| formula | space group | method | bulk modulus [GPa] |
|---|---|---|---|
| ZnBi2ZrO6 (zinc bismuth zirconium oxide) | R3 | SevenNet-0 (machine-learned potential) | 75 |
| BrIK4O | I4mm | DFT (PBEsol) | 16 |
| GaAlAs2 (gallium aluminum arsenide) | Pmm2 | PET-OMAD-S (machine-learned potential) | 65 |
| Al4P3As | P3m1 | DFT (PBEsol) | 83 |
| Ti-Zn-Cu-Ga compound Ti3Zn2CuGa6 | C2/m | hybrid DFT (HSE06) | 119 |
| TiSi3C4 | R3m | hybrid DFT (HSE06) | 214 |
| AsHKNa | P3m1 | vdW-DF2 | 16 |
| CaCdBi2S4Br2 | C2/m | MACE-MPA-0 (machine-learned potential) | 32 |
| Ba2Sr2Bi2O (barium strontium bismuth oxide) | I4/mmm | PBEsol+D3 | 39 |
| Au3S2Te2V | Cmm2 | PET-MAD-S 1.6 (machine-learned potential) | 36 |
| La2RhTe (lanthanum rhodium telluride) | R-3m | DFT (PBEsol) | 66 |
| Au4S6SiSn | Cm | DFT (PBEsol) | 12 |
| SSeTe2Zr2 | P3m1 | rVV10 | 34 |
| Sn2TiS6 (tin titanium sulfide) | C2/m | rVV10 | 37 |
| AuAg | R-3m | DFT (PBEsol) | 148 |
| GeNiO6Y2 | R-3 | PET-OMat-S (machine-learned potential) | 130 |